Calculated properties

- zirconium aluminum carbide Zr10Al9C16 (space group P63/mmc): r²SCAN, with independent particles film k at 248 nm 1.59, film n at 248 nm 2.78
- Pd2Pt intermetallic (space group P-3m1), (0001) face: r²SCAN+rVV10 surface energy 2.0 J/m^2
- Cs2Mo4O13 (space group R3): r²SCAN+U total magnetic moment per atom 0.0 Bohr magnetons per atom
- PrNdTe2 (space group P-3m1): r²SCAN+rVV10 mass density 6.87 g cm⁻³, formation energy with respect to competing phases 32 meV atom⁻¹, density of states at the Fermi level 0.61 per eV per atom